Calculated properties

YSc4N5 (100) surface (space group I4/m, no. 87), 3.6 Å thick film
functional: r2SCAN
ionisation energy: 3.63 eV

Sr2Rh4Sn3Sb (space group P-4m2, no. 115), neutral Sb-on-Rh antisite (site 2 of 3), 30-site supercell
functional: r2SCAN
mean outward displacement of first-shell atoms from the defect site: 0.199 Å
largest host-atom relaxation distance: 0.521 Å

NiAuZn6 (space group P4/mmm, no. 123), neutral Au vacancy defect, 32-atom supercell, referenced to the pure elements
functional: HSE06
remark: doubtful: it includes the strain energy of another functional's geometry
formation enthalpy: 0.81 eV

BaCo2F6 (11-20) surface (space group P-31m, no. 162), 5.3 Å thick film
functional: PBEsol
electron affinity (EA): 4.57 eV

Ba4Pd3 (space group I-43d, no. 220), neutral Ba interstitial, 28-site supercell
functional: PBEsol
density of states within about 0.4 eV of the Fermi energy: 0.607 states/eV per atom

ZrTiW2Si8 (space group C222, no. 21), neutral Si vacancy defect (next to 9 Si, 1 Ti, 2 W and 2 Zr), 24-site supercell
functional: PBEsol
density of states within about 0.4 eV of the Fermi energy: 0.326 states/eV per atom

SrCu2O3 (space group Pmmn), Ca substituting for Sr, 1 in 8
functional: r2SCAN+D4
density of states within about 0.4 eV of the Fermi energy: 0.298 states/eV per atom

Sr2SnS3 (001) surface (space group C2/c, no. 15), 15.9 Å thick film
functional: r2SCAN
theoretical lowest direct bandgap: 2.241 eV